Calculated properties

Within rSCAN, TiZrSr₂O₆ (space group P4/mmm) (remark: doubtful: it includes the strain energy of another functional's geometry) is found to have a ΔHf of -3.53 eV/atom.
A sheet of W2MoS3Se3 (space group Cm) (1 layer) was studied in PBE+D3(BJ), where its ΔHf equals -0.69 eV/atom.